{"compound": "chalcopyrite In0.5Ga0.5Sb", "system": "(101) surface, outermost layer a half layer of Sb, subsurface Ga, from the bulk band edges", "method": "HSE06 hybrid DFT", "E_vac − E_CBM [eV]": 4.14}